Simulation summary

| Compound | System | Functional | Remark | Result |
|---|---|---|---|---|
| stepped silicon (001)-(2×1) surface, rebonded SB edge structure, all other surface sites capped by H | reaction PH3(g) → PH2* + H* (dissociative adsorption) at two neighbouring rebonded atoms at a step's foot (bare Ge and bare Ge), 4.73 nm² simulation cell | transition-state theory on rev-vdW-DF2//r²SCAN+rVV10 | r2SCAN+rVV10 missed its lab check on barriers | log10 of the rate constant of crossing the barrier in s⁻¹ (from the adsorbed state, 400 °C) 10.7; log10 of the rate constant of crossing the barrier in s⁻¹ (from the adsorbed state, 600 °C) 11.1; log10 of the rate constant of crossing the barrier in s⁻¹ (from the adsorbed state, 800 °C) 11.3; log10 of the rate constant of crossing the barrier in s⁻¹ (from the adsorbed state, 1000 °C) 11.4 |
| mono-H-terminated Si(111), one H per top-layer Si | etch step (*Si)SiHF2 + HF(g) + H2O(g) → *SiH + H2O(g) + SiHF3(g) (HF breaking the last Si-Si back bond, with H2O as the proton's relay), in-plane supercell area: 1.15 nm2 | transition-state theory on HSE06-D3(BJ)//r²SCAN+rVV10 | r2SCAN+rVV10 missed its lab check on barriers | log10 of the rate constant of crossing the barrier in s⁻¹ (from the adsorbed state, 25 °C) -7.1; log10 of the rate constant of crossing the barrier in s⁻¹ (from the adsorbed state, 250 °C) 0.5; log10 of the rate constant of crossing the barrier in s⁻¹ (from the adsorbed state, 600 °C) 4.5 |
| hydroxylated α-cristobalite SiO₂(101) with 4.9 single silanols per nm² | reaction O-HfCl3* + Me2NNH2 → O-HfCl2(NHNMe2)* + HCl (co-reactant's ligand exchange; following O-H* + HfCl4 → O-HfCl3* + HCl; the grafted Hf is bonded to one O and one OH of the surface), 1.63 nm² simulation cell | transition-state theory on ωB97M-V//r²SCAN+rVV10 | r2SCAN+rVV10 missed its lab check on barriers; a barrierless path may exist; a lower path may exist; the products lie above the transition state; the saddle may be that of another motion | log10 of the rate constant of crossing the barrier in s⁻¹ (from the adsorbed state, 400 °C) 7.1 |
| amorphous InGaZnO4 with 6.9 OH per nm² | reaction O-H* + SnMe4 → O-SnMe3* + CH4 (first ligand exchange), 1.16 nm² cell | transition-state theory on HSE06-D3(BJ)//r²SCAN+rVV10 | r2SCAN+rVV10 missed its lab check on barriers; one patch of a glass that a learned potential made | log10 of the rate constant of crossing the barrier in s⁻¹ (from the adsorbed state, 100 °C) -2.8; log10 of the rate constant of crossing the barrier in s⁻¹ (from the adsorbed state, 200 °C) 0.4; log10 of the rate constant of crossing the barrier in s⁻¹ (from the adsorbed state, 300 °C) 2.5; log10 of the rate constant of crossing the barrier in s⁻¹ (from the adsorbed state, 400 °C) 4.0 |
| otherwise adsorbate-free Si₀.₇₅Ge₀.₂₅(001)-2×1 | reaction Cl* + H* → HCl(g) (recombinative desorption) at the two atoms of one dimer (Si-Cl and Si-H), 2.41 nm² simulation cell | transition-state theory on r²SCAN+rVV10 | this method missed its lab check on barriers; a higher saddle may lie on the way; one random arrangement of the alloy; the products lie above the transition state; the saddle may be that of another motion; the surface rearranged as it relaxed | log10 of the rate constant of crossing the barrier in s⁻¹ (400 °C) -4.6; log10 of the rate constant of crossing the barrier in s⁻¹ (600 °C) -0.2; log10 of the rate constant of crossing the barrier in s⁻¹ (800 °C) 2.6; log10 of the rate constant of crossing the barrier in s⁻¹ (1000 °C) 4.5 |
| β-phase Si₃N₄(0001) with surface group densities of 6.0 nm⁻² (NH₂) and 6.0 nm⁻² (NH) | reaction N-H* + Hf(NEt2)4 → N-Hf(NEt2)3* + HNEt2 (first ligand exchange), 1.50 nm² simulation cell | transition-state theory on rev-vdW-DF2//r²SCAN+rVV10 | r2SCAN+rVV10 missed its lab check on barriers | log10 of the rate constant of crossing the barrier in s⁻¹ (from the adsorbed state, 100 °C) -3.1; log10 of the rate constant of crossing the barrier in s⁻¹ (from the adsorbed state, 200 °C) 0.2; log10 of the rate constant of crossing the barrier in s⁻¹ (from the adsorbed state, 300 °C) 2.4; log10 of the rate constant of crossing the barrier in s⁻¹ (from the adsorbed state, 400 °C) 3.9 |
| otherwise H-covered 4H-SiC(0001) with bilayer steps | reaction F* + H* → HF(g) (recombinative desorption) at an atom of a step's edge and a top atom bonded to it (C-F and Si-H), 2.62 nm² cell | transition-state theory on ωB97M-V//r²SCAN+rVV10 | r2SCAN+rVV10 missed its lab check on barriers | log10 of the rate constant of crossing the barrier in s⁻¹ (1100 °C) 1.1; log10 of the rate constant of crossing the barrier in s⁻¹ (1350 °C) 3.1; log10 of the rate constant of crossing the barrier in s⁻¹ (1600 °C) 4.6 |
| H-covered diamond(111) | reaction H* + H* → H2(g) (recombinative desorption) at two neighbouring top atoms (C-H and C-H), computational cell spanning 0.88 nm^2 | transition-state theory on RPBE//r²SCAN+rVV10 | r2SCAN+rVV10 missed its lab check on barriers; a spin crossing wasn't calculated | log10 of the rate constant of crossing the barrier in s⁻¹ (700 °C) -5.2; log10 of the rate constant of crossing the barrier in s⁻¹ (900 °C) -1.7; log10 of the rate constant of crossing the barrier in s⁻¹ (1100 °C) 0.7 |
| H-terminated Ge(100)-(2×1) (one H per dimer atom) | etch step (*Ge)2(*GeH)GeH + HF(g) + HF(g) → (*Ge)2(*GeH)GeF + HF(g) + H2(g) (HF replacing H, with a second HF as the proton's relay), lateral cell size: 1.28 nm² | transition-state theory on r²SCAN+rVV10 | this method missed its lab check on barriers | log10 of the rate constant of crossing the barrier in s⁻¹ (from the adsorbed state, 25 °C) -4.6; log10 of the rate constant of crossing the barrier in s⁻¹ (from the adsorbed state, 250 °C) 2.7; log10 of the rate constant of crossing the barrier in s⁻¹ (from the adsorbed state, 600 °C) 6.6 |